Computed values

Ni_Ti in rutile TiO₂ (charge -1, spin 1/2, about C2h symmetry, nucleus: Ni with 6 O at 1.91 to 2.05 Å, part of the defect and with the most spin) was studied in hybrid DFT (HSE06) (remark: transition-metal guests' couplings missed their lab check; much of the isotropic part may be the PAW potential's error; the orbital term is left out, and may be large), where its smallest-magnitude principal value of the ⁶¹Ni hyperfine tensor equals -96.1 MHz, its ⁶¹Ni principal hyperfine coupling constant of intermediate magnitude equals 106 MHz, its largest-magnitude principal value of the ⁶¹Ni hyperfine tensor equals 133 MHz and its core-polarisation contribution to a_iso(⁶¹Ni) equals 96.7 MHz.